Computed values

We ran r²SCAN, of the electrons alone on TlCl (thallium chloride) (Pm3̄m, No. 221) and found that its birefringence Δn is 0.000 and its refractive index is 2.262. Experiment gives TlCl (Pm-3m) a refractive index of 2.193 (single crystal).

We ran DFT-HSE06 on Sn2PoTe (P4/mmm) and found that its calculated E_gap is 0.00 eV.

We ran isotropic Eliashberg theory in PBEsol on fluorite-type cobalt disilicide (Fm3̄m, No. 225) and found that its isotropic Eliashberg Tc is 0.3 K. As measured, CoSi2 (Fm-3m) has a superconducting temperature of 1.27 K.

When Cs4TeS5 (Cm) is calculated with DFT-HSE06, the calculated minimum vertical gap between the valence and conduction bands is 2.27 eV and the calculated E_gap with SO coupling is 2.27 eV.